Calculated properties

- a shorted capacitor of wurtzite AlN (0001) between V(110) electrodes, 8 cation planes thick, bcc V strained to fit the film, abrupt single-domain model, at the interface that the polarization points toward: r2SCAN+rVV10 (remark: not checked against measurements) areal density of contacts between aluminum in the film and vanadium in the electrode 31.5 per nm², smallest interatomic separation between film-side Al and electrode-side V 2.77 Å, average Al(film)–V(electrode) contact distance 2.99 Å